DFT results

At the DFT-r2SCAN level, Ca migration by the vacancy mechanism in RhAl (Pm-3m) (on Al's site, paired with a vacancy of Al, rich limits set by the pure elements or spontaneous vacancies, ignoring other compounds) (remark: this method missed its lab check; an upper bound; diffusion in real samples may be far faster) shows an activation energy for diffusion including vacancy formation in the rhodium-rich limit of 2.08 eV and an activation energy for diffusion including vacancy formation in the aluminum-rich limit of 3.87 eV. At the r2SCAN ΔSCF on r2SCAN+rVV10 geometries level, a surface Rh atom (bonded to 9 Rh, and to N and Al of the adsorbate; 0.2 Å above the adsorbate-free surface's top heavy atom; one of 3 alike) beside intact adsorbed Al(NMe2)3 on bare Rh(111) (coverage 1.01 per nm²) (remark: its lab check passed, but had no case like this) shows a Rh 3d5/2 BE (vs. E_F, one-point calibration to experiment) of 307.16 eV, a Rh 3d5/2 binding energy shift relative to the substrate peak of -0.06 eV, a ΔBE_initial(Rh 3d5/2) vs. substrate peak of -0.26 eV and a core-hole screening contribution to the Rh 3d5/2 BE shift relative to the substrate signal of 0.20 eV. According to PBEsol ΔSCF on r2SCAN+rVV10 geometries, a Mg atom (in C5H5Mg; bonded to 5 C, and to 3 Ir of the surface) of reacted MgCp2 (split into C5H5Mg (on Ir) and C5H5 (on Ir)) on bare Ir(111) (coverage 0.98 per nm²) (remark: not checked against measurements; other products may be lower) has a core-level Mg 2p3/2 binding-energy shift (relative to Mg bonded to 10 C in gaseous MgCp2, after adding the adsorbate-free surface's work function) of -1.41 eV. At the HISS level, an N vacancy with added 2 H near the interface of Al2O3 on GaN(0001) (4.1 Å into the GaN from interface 1, the Ga face, (0001), of GaN against Al2O3) (remark: one site in one model; a metastable level in HSE06; the same calculation in HSE06 missed its lab check) shows a trap energy E_T − E_V for the +3/+2 transition, with respect to the GaN valence band of 2.31 eV, a trap energy E_T − E_V for the +2/+1 transition, with respect to the GaN valence band of 0.26 eV, a trap energy E_T − E_V for the +1/0 transition, with respect to the GaN valence band of 3.81 eV and a trap energy E_T − E_V for the 0/-1 transition, with respect to the GaN valence band of 3.59 eV. At the HSE06 on r2SCAN geometries level, O on C's site at the perfect screw dislocation in SiC (F-43m) (Burgers vector 1/2⟨110⟩, line along ⟨110⟩, core structure: glide set, reconstructed with a double period, one defect per 12.3 Å of line) (remark: the same calculation in r2SCAN missed its lab check in Si) shows an E_b to the dislocation (q = +2, E_b > 0 attractive) of 1.87 eV, an E_b to the dislocation (q = +1, E_b > 0 attractive) of 2.64 eV and an E_b to the dislocation (q = 0, E_b > 0 attractive) of 3.23 eV. At the LAK on r2SCAN geometries level, an O atom (bonded to 1 In and 2 Ga; 3.63 Å from the defect) at interstitial H (charge +1; as a hydroxyl; nearest metals Ga at 2.3 Å, Ga at 2.4 Å, In at 2.5 Å, Ga at 3.0 Å and In at 3.0 Å) in a-In-Ga-O (cation ratio In:Ga = 1:2) (remark: such values missed their lab check; a learned potential made the glass) shows a ¹⁷O quadrupole coupling C_Q (eQV_zz/h) of 4.41 MHz. According to HSE06 ΔSCF, a Zr atom (bonded to 6 O at 2.02 to 2.32 Å; 2.2 Å from the defect's centre; 6.3 Å into the orthorhombic Hf0.5Zr0.5O2 from the interface) at an O vacancy (charge 0; 4.5 Å into the orthorhombic Hf0.5Zr0.5O2 from the interface) in a stack of orthorhombic-phase (100) Hf0.5Zr0.5O2 on top of a-SiO2 (remark: atoms' shifts narrowly missed their lab check; one small model of the interface; the alloy is an ordered stand-in) has a Zr 3d core-level shift vs. the average line in pristine orthorhombic Hf0.5Zr0.5O2 of -0.94 eV. According to r2SCAN on r2SCAN+rVV10 geometries, an O atom (in ClCrO2; bonded to Cr; accepting an H bond from O; one of 2 alike) of the adsorbed product of the step O-H* + CrO2Cl2 → O-CrO2Cl* + HCl on (101) face of alpha-cristobalite SiO2 carrying 4.9 hydroxyls per square nanometre as single silanols (surface coverage 0.61 nm⁻²) (remark: the product may have lower forms) has a Q_Bader of O (ground state) of -0.69 e and a difference between the highest and lowest initial-state O 1s shifts of like atoms of 0.20 eV. According to r2SCAN-D4//ωB97X-D3(BJ), the gas-phase ion-pair formation e⁻ + Ti(NHtBu)(OMe)3 → Ti(OMe)3⁻ + NHtBu⁺ (rearranged) + e⁻ (remark: not checked against measurements) has a thermodynamic threshold energy at 0 K of 8.40 eV. At the ωB97M-V//ωB97X-D3(BJ) level, the reactant complex of the gas-phase ligand exchange In(CH3)Cl2 + Al(CH3)3 → In(CH3)2Cl + Al(CH3)2Cl (singlet) (remark: not checked against measurements) shows an enthalpy minus the summed enthalpies of the isolated reactants, all at 298 K of -34.1 kJ mol⁻¹. According to transition-state theory on HSE06-D3(BJ)//r2SCAN+rVV10, the reaction O-H* + TiI4 → O-TiI3* + HI (first ligand exchange) on (0001) surface of α-Al2O3, hydroxylated with 15.3 bridging OH per nm² (in-plane supercell area of 1.37 nm²) (remark: r2SCAN+rVV10 missed its lab check on barriers; a higher saddle may lie on the way) has a log10 of the rate constant (s⁻¹) for reaction from the adsorbed state at 100 °C of -9.4, a log10 of the rate constant (s⁻¹) for reaction from the adsorbed state at 200 °C of -4.6, a log10 of the rate constant (s⁻¹) for reaction from the adsorbed state at 300 °C of -1.5 and a log10 of the rate constant (s⁻¹) for reaction from the adsorbed state at 400 °C of 0.7. According to HSE06 ΔSCF on r2SCAN geometries, the O atom (of those within 4 Å) whose 1s level changes most at an O vacancy (charge +2) in amorphous InGaZnO4 with a low mass density of 4.75 g cm⁻³ (remark: not checked against measurements; a learned potential made the glass; some sites aren't minima in HSE06; some sites include a lasting rearrangement of the glass) has a 1-sigma scatter of the oxygen 1s core-electron binding energy shift (ΔCEBE) across 36 sites of 0.37 eV.